Calculated properties

According to r²SCAN+rVV10, the reaction GeH3SiH3(g) → GeH2SiH3* + H* (dissociative adsorption) at two bonded surface atoms (bare Si and bare Si) on otherwise passivated Si(110):H surface (1.25 nm² cell) (remark: not checked against measurements) has an E_ads before reaction (negative = bound) of -0.56 eV and an E(product) − E(separated reactants) of -2.61 eV.
According to HSE06-D3(BJ)//r²SCAN+rVV10, the etch step (*O)2SiCl2 + HF(g) → (*O)SiCl2F + *OH (HF breaking the Si-O back bond) on α-quartz SiO2(0001) with 9.7 geminal silanols per nm² (1.44 nm² cell) (remark: not checked against measurements) has an E_ads of the reactant (negative if bound) of -0.44 eV, an energy change on forming the product from the separated reactants of 0.15 eV and a product energy relative to the separated reactants at the best site found of -0.36 eV.
At the r²SCAN+rVV10 level, the reaction SiH3(g) + H* → SiH4(g) (abstraction by a radical) at a surface Ge atom next to Ge on (2×1) phase of H-covered Si(001) (2.36 nm² cell) (remark: not checked against measurements) shows a reactant adsorption energy (negative if bound) of -0.20 eV, an energy of the separated products relative to the separated reactants of -0.77 eV, a reaction energy ΔE, separated reactants → adsorbed products (before desorption) of -0.99 eV and a ΔE_des of the gaseous product of 0.22 eV.
According to ωB97M-V//r²SCAN+rVV10, the etch step (*N)2(*NH)Si(NH2) + H2O(g) → (*N)2Si(NH2)(OH)···*NH2 (H2O adding across the Si-N back bond (to *NH)) on (0001) surface of β-Si3N4 with 6.0 NH2 nm⁻² and 6.0 NH nm⁻² (1.50 nm² cell) (remark: not checked against measurements) has a reactant adsorption energy before reaction (negative means binding) of -0.39 eV and an energy of the product relative to the separated reactants of 1.05 eV.
According to rev-vdW-DF2//r²SCAN+rVV10, the etch step (*Ge)2(*GeH)GeF + H2O(g) → (*Ge)(*GeH)GeF(OH) + *GeH (H2O breaking the Ge-Ge back bond) on Ge(100)-(2×1), with one H on each dimer atom (1.28 nm² cell) (remark: not checked against measurements) has an E_ads of the reactant (negative if bound) of -0.42 eV and an energy change on forming the product from the separated reactants of 0.38 eV.